Calculations on rhombohedral YGaSe<sub>2</sub> (space group R3m) with DFT (PBEsol) yield a Voigt–Reuss–Hill shear modulus of 24.15 GPa, a modulus of elasticity (Hill average) of 60.43 GPa, a Hill-averaged Poisson ratio of 0.251, an isotropic aggregate V<sub>P</sub> of 3.703 km/s, a S-wave velocity of the polycrystalline material of 2.135 km/s and a θ<sub>D</sub> from elastic constants of 242.0 K.
Calculations on the (11-20) surface of 2H delafossite YCuO<sub>2</sub> (7.0 Å slab) with HISS (remark: doubtful: it includes the strain energy of another functional's geometry) yield an E<sub>surf</sub> of 1.1 J/m².
With EAM (force field), we obtain for the (100) surface of monoclinic Co<sub>2</sub>Pt (space group C2/m) (7.7 Å slab) an E<sub>surf</sub> of 2.8 J/m².
Calculations on V<sub>Sn</sub>[0] in cubic Ra<sub>2</sub>Sn (space group Fm-3m) (supercell size: 24 atoms) with DFT (r2SCAN) yield a mean outward displacement of first-shell atoms from the defect site of 0.117 Å and a maximum host-atom displacement of 0.117 Å.